Simulation summary

formula  space group  system  theory  remark  result
LuAlO3  Imma  -  DFT-PBEsol  without LO-TO splitting  highest Γ-point phonon frequency 754 cm-1
CaCu2SiS4  I-42m  +0.8% uniaxial strain along [100]  hybrid DFT (HSE06)  without LO-TO splitting  highest Γ-point phonon frequency 524 cm-1
monoclinic Tl3Ag3Te5Se  No. 8  -  DFT (r2SCAN)  -  volume per atom 27.6 Å³ per atom
trigonal Al2Pd2MgCa  No. 164  -  DFT (r2SCAN)  -  formation energy -0.68 eV/atom
monoclinic Ag3P11  No. 8  -  DFT-PBEsol  doubtful  average ε_∞ 12.97; static refractive index n(0) averaged over directions 3.601
monoclinic Ag5Pt2  No. 12  -  PET-OMat-S (machine-learned potential)  -  Voigt–Reuss–Hill shear modulus 35.55 GPa; polycrystalline Young's modulus (Hill) 97.17 GPa; Poisson's ratio (Hill) 0.367; longitudinal sound speed in the polycrystalline material 3.607 km s⁻¹; aggregate shear-wave velocity V_S 1.655 km s⁻¹; θ_D from the mean sound velocity 216.0 K
Y2GeS  R-3m  -  hybrid DFT (HSE06)  -  volume per atom 23.5 Å³ per atom
ilmenite cadmium metastannate  -  [11-20] axis strained uniaxially by -1.5%  DFT (LDA)  -  volume per atom 12.7 Å³ per atom
cubic Cu4ZnRh  No. 216  -  PET-MAD-S 1.6 (machine-learned potential)  -  Voigt–Reuss–Hill shear modulus 48.62 GPa; polycrystalline Young's modulus (Hill) 130.9 GPa; second-order elastic constant C11 189.1 GPa; second-order elastic constant C12 118.9 GPa; second-order elastic constant C44 60.49 GPa; Poisson's ratio (Hill) 0.347
MoVSi2  P2/m  on the lattice of TiVSi2  TM  -  N(E) within ~0.2 eV of E_F 0.748 states/eV per atom; mean carrier speed at the Fermi energy 4.900 10⁵ m/s
cubic AgTeF6  No. 225  +0.8% biaxial strain parallel to (111)  hybrid DFT (HSE06)  -  N(E) within ~0.2 eV of E_F 0.209 states/eV per atom; energy relative to the unstrained structure 0.137 meV per atom; average in-plane stress (σ_xx + σ_yy)/2 (tensile > 0) 0.119 GPa
Li3PSe3S  Cm  -  DFT (r2SCAN)  -  volume per atom 22.1 Å³ per atom
AsFCl2  Cm  at 4.5 GPa  HSE06+D3(BJ)  without LO-TO splitting  highest Γ-point phonon frequency 566 cm-1
ZrRu2Si  Fm-3m  at 3 GPa  DFT (r2SCAN)  -  volume per atom 14.6 Å³ per atom
rhombohedral B7P2N3Sb2  No. 160  -  DFT-PBEsol  -  formation energy 0.24 eV/atom
Zr4PdZn  P4/mmm  -  DFT (r2SCAN)  -  D_calc 7.378 g/cm^3; average nearest-neighbour interatomic distance 2.906 angstrom; a-axis lattice constant 3.317 angstrom; c lattice constant 10.98 angstrom; avg. NN distance at the Zn site (8 neighbors) 2.906 angstrom